First-principles data

DFT (r2SCAN) gives a complex of zirconium replacing scandium and zirconium replacing scandium in cubic scandia (Ia-3) (charge state -2, at the Sc site coordinated by 6 O at 2.08–2.16 Å) a net Bader charge of one scandium atom located 3.0 Å from the centre of the defect of 1.90 e, a net Bader charge of one oxygen atom located 3.2 Å from the centre of the defect of -1.39 e, a net Bader charge of one scandium atom located 3.2 Å from the centre of the defect of 2.05 e, a net Bader charge of one oxygen atom located 3.6 Å from the centre of the defect of -1.38 e, a net Bader charge of one scandium atom located 3.6 Å from the centre of the defect of 2.02 e and a net Bader charge of one scandium atom located 3.7 Å from the centre of the defect of 2.02 e.